Computed values

Calculations on aqueous [In(HO2)(H2O)5]²⁺ (octahedral, singlet, ligand bound by 1 O, protonated at O; ligand, in any protonation state: peroxide) with B3LYP-D4/C-PCM with no outer waters yield a bond length from In to the ligand's O of 2.101 Å, a shortest bond length from In to water of 2.211 Å and a longest bond length from In to water of 2.240 Å.